Calculated properties

| crystal | symmetry | method | bulk modulus [GPa] | experiment |
|---|---|---|---|---|
| Ag | Fm-3m | rev-vdW-DF2 | 98 | bulk modulus 102 GPa (fcc, 298 K, from elastic constants) |